First-principles data

Formula; Symmetry; Case; Theory; Remark; Substitution energy [eV]
Zr₃Si₅C₈; P-4; Al_Si (site 4 of 4), 1 out of 10; PBEsol; doubtful: it includes the strain energy of another functional's geometry; 0.2